DFT results

Q: What does LDA give for WAs (I41md)?
A: The N(E) within ~0.2 eV of E_F is 0.650 states/eV per atom and the mean Fermi speed is 3.974 10⁵ m/s.

Task: estimate the GGA-PBEsol result for Sr₂TiNbO₆ (No. 123) (at the lattice parameters of Sr₂ZrNbO₆).
Answer: N(E) within ~0.2 eV of E_F 0.225 states/eV per atom

Q: What does GGA-PBE give for Re2ZnAl (P4/mmm)?
A: The N(E) within ~0.2 eV of E_F is 0.927 states/eV per atom and the mean Fermi speed is 5.333 10⁵ m/s.

Task: estimate the LAK result for Cu₂TlTe₂ (No. 139) (biaxially strained by +1% in the (001) plane).
Answer: N(E) within ~0.2 eV of E_F 0.370 states/eV per atom, E_strained − E_unstrained 0.465 meV/atom and mean in-plane stress σ_∥ (positive = tensile) 0.525 GPa

Task: estimate the TPSS result for L12 MnNi3 (Pm-3m).
Answer: N(E) within ~0.2 eV of E_F 0.840 states/eV per atom, electron spin polarization in an energy window around E_F 1.44 % and largest local spin magnetic moment μ_spin 3.270 μ_B
In experiments on it, the ordered moment is 3.18 μB (Cu3Au type, ordered, for Mn, 298 K, neutron diffraction).

Task: estimate the LAK result for AuBiH₄ (No. 65) (under 3 GPa).
Answer: N(E) within ~0.2 eV of E_F 0.203 states/eV per atom

Q: What does revPBE give for CaF2-type nickel disilicide (under 1.5 GPa)?
A: The N(E) within ~0.2 eV of E_F is 0.294 states/eV per atom and the mean Fermi speed is 6.729 10⁵ m/s.

Task: estimate the AM05 result for a sheet of NbMoS₃Se (both in-plane lattice constants changed by -0.5%).
Answer: N(E) within ~0.2 eV of E_F 0.592 states/eV per atom

Q: What does GGA-PBE give for FePtNi₂ (No. 25)?
A: The N(E) within ~0.2 eV of E_F is 0.809 states/eV per atom, the electron spin polarization in an energy window around E_F is -56.24 % and the largest local spin magnetic moment μ_spin is 3.102 μ_B.

Task: estimate the WC result for HfZr (P-6m2).
Answer: N(E) within ~0.2 eV of E_F 0.916 states/eV per atom and mean Fermi speed 3.273 10⁵ m/s

Q: What does GGA-PBEsol give for Fe₂Co₃Pt₃ (No. 115) (ε_[001] = +1.2%, uniaxial)?
A: The N(E) within ~0.2 eV of E_F is 0.841 states/eV per atom, the electron spin polarization in an energy window around E_F is -55.91 % and the largest local spin magnetic moment μ_spin is 3.020 μ_B.

Task: estimate the GGA-PBE result for YCo4Ni (P-6m2) (+4.5% shear strain between [11-20] and [0001]).
Answer: N(E) within ~0.2 eV of E_F 1.360 states/eV per atom, electron spin polarization in an energy window around E_F -74.63 %, largest local spin magnetic moment μ_spin 1.517 μ_B, E_strained − E_unstrained 3.493 meV/atom and shear stress 1.927 GPa

Q: What does GGA-PBE give for TaTiN₂ (No. 44)?
A: The N(E) within ~0.2 eV of E_F is 0.678 states/eV per atom and the mean Fermi speed is 2.482 10⁵ m/s.

Task: estimate the LDA result for AgInNF (No. 156).
Answer: N(E) within ~0.2 eV of E_F 0.471 states/eV per atom and mean Fermi speed 3.658 10⁵ m/s

Task: estimate the WC result for L12 AuCu3 (Pm-3m).
Answer: N(E) within ~0.2 eV of E_F 0.280 states/eV per atom and mean Fermi speed 8.273 10⁵ m/s

Task: estimate the r²SCAN result for GaAlNAs (No. 25) (at the lattice parameters of GaAlNP).
Answer: N(E) within ~0.2 eV of E_F 0.108 states/eV per atom

Q: What does GGA-PBE give for Pt₂Ni₂GeSi₃ (No. 6) (ε_[100] = -2%, uniaxial)?
A: The N(E) within ~0.2 eV of E_F is 0.277 states/eV per atom, the E_strained − E_unstrained is 3.781 meV/atom and the axial stress under uniaxial loading (tensile positive) is -4.147 GPa.

Task: estimate the r²SCAN result for PtNiCuAl₃ (No. 99).
Answer: N(E) within ~0.2 eV of E_F 0.276 states/eV per atom

Task: estimate the GGA-PBE result for TaCoGe (No. 129) (at the lattice parameters of TaPdGe).
Answer: N(E) within ~0.2 eV of E_F 1.007 states/eV per atom, electron spin polarization in an energy window around E_F -14.95 % and largest local spin magnetic moment μ_spin 0.831 μ_B

Task: estimate the LDA result for a sheet of VCl3 (+2.4% biaxial strain in its plane).
Answer: N(E) within ~0.2 eV of E_F 0.867 states/eV per atom, electron spin polarization in an energy window around E_F 100 % and largest local spin magnetic moment μ_spin 1.739 μ_B

Q: What does GGA-PBE give for CoAu₂Cu (No. 12)?
A: The N(E) within ~0.2 eV of E_F is 0.955 states/eV per atom, the mean Fermi speed is 2.733 10⁵ m/s, the electron spin polarization in an energy window around E_F is -70.92 % and the largest local spin magnetic moment μ_spin is 1.740 μ_B.

Q: What does GGA-PBEsol give for Ge₃C (No. 115) (biaxially strained by +1.2% in the (110) plane)?
A: The N(E) within ~0.2 eV of E_F is 0.086 states/eV per atom, the E_strained − E_unstrained is 2.614 meV/atom and the mean in-plane stress σ_∥ (positive = tensile) is 2.151 GPa.

Task: estimate the rev-vdW-DF2 result for WC (tungsten monocarbide) (No. 160) (biaxially strained by -2.4% in the (0001) plane).
Answer: N(E) within ~0.2 eV of E_F 0.377 states/eV per atom, mean Fermi speed 4.561 10⁵ m/s, E_strained − E_unstrained 27.60 meV/atom and mean in-plane stress σ_∥ (positive = tensile) -18.45 GPa

Task: estimate the r²SCAN result for NaHg2 (Fd-3m).
Answer: N(E) within ~0.2 eV of E_F 0.373 states/eV per atom

Task: estimate the GGA-PBEsol result for YInB₂N₄ (No. 47).
Answer: N(E) within ~0.2 eV of E_F 0.380 states/eV per atom

Task: estimate the GGA-PBE result for Pb2RuNbO6 (P4/mmm).
Answer: N(E) within ~0.2 eV of E_F 0.281 states/eV per atom, electron spin polarization in an energy window around E_F -50.36 % and largest local spin magnetic moment μ_spin 0.834 μ_B

Q: What does GGA-PBE give for Ag₅CuSn₂ (No. 6) (ε_[100] = +1.5%, uniaxial)?
A: The N(E) within ~0.2 eV of E_F is 0.295 states/eV per atom, the E_strained − E_unstrained is 0.897 meV/atom and the axial stress under uniaxial loading (tensile positive) is 0.946 GPa.

Task: estimate the GGA-PBEsol result for CoNiCu₂ (No. 25) (ε_[001] = +0.5%, uniaxial).
Answer: N(E) within ~0.2 eV of E_F 1.065 states/eV per atom, mean Fermi speed 2.457 10⁵ m/s, electron spin polarization in an energy window around E_F -62.97 % and largest local spin magnetic moment μ_spin 1.661 μ_B

Task: estimate the GGA-PBE result for B2NSb (P3m1).
Answer: N(E) within ~0.2 eV of E_F 0.249 states/eV per atom and mean Fermi speed 4.131 10⁵ m/s

Task: estimate the LDA result for 4H-copper (No. 194) (remark: doubtful).
Answer: N(E) within ~0.2 eV of E_F 0.298 states/eV per atom

Q: What does GGA-PBE give for Co₂NiCu (No. 187)?
A: The N(E) within ~0.2 eV of E_F is 0.955 states/eV per atom, the mean Fermi speed is 3.089 10⁵ m/s, the electron spin polarization in an energy window around E_F is -65.81 %, the largest local spin magnetic moment μ_spin is 1.670 μ_B, the directionally averaged bare plasma frequency is 6.034 eV and the ab-plane unscreened plasma frequency is 6.334 eV.

Q: What does GGA-PBEsol give for Ru₂Ir₂Co (No. 160) (ε_[0001] = +4.5%, uniaxial)?
A: The N(E) within ~0.2 eV of E_F is 1.149 states/eV per atom, the electron spin polarization in an energy window around E_F is -10.33 %, the largest local spin magnetic moment μ_spin is 1.523 μ_B, the E_strained − E_unstrained is 43.83 meV/atom and the axial stress under uniaxial loading (tensile positive) is 22.82 GPa.